Formula & System & Theory & Remark & Percentage contribution of germanium to the conduction band minimum (CBM) [%] & Conduction band edge spin splitting (minority minus majority) [eV] \\
\hline
InAlP$_{2}$ (space group P-4m2) in which Ge replaces 6.25% of the In atoms (6.8×10²⁰ cm⁻³) & neutral dopants arranged periodically in an ordered alloy, fixed undoped r2SCAN cell, without spin-orbit interaction & LAK on r2SCAN geometries & not checked against measurements & 5.5 & 0.031 \\
InAlP2 (P-4m2) with Ge on 6.25% of the P sites (1.4×10²¹ cm⁻³) & ordered alloy, periodic array of neutral dopants, at the undoped r2SCAN lattice, no spin-orbit coupling & DFT-r2SCAN & not checked against measurements & 1.3 & 0.005 \\